Calculated properties

H2O on clean Ru(10-10), 1.09 intact molecules per nm² by r²SCAN+rVV10 → shortest bond from adsorbate O to surface Ru 2.25 Å, largest change in O-H bond length on adsorption 0.007 Å